Computed values

compound & space group & theory & remark & density of states within about 0.4 eV of the Fermi level [states/eV per atom] & spin polarisation near the Fermi level [%] \\
\hline
Mo$_4$GaS$_8$ & F-43m & rev-vdW-DF2 & doubtful & 0.367 & -19.69 \\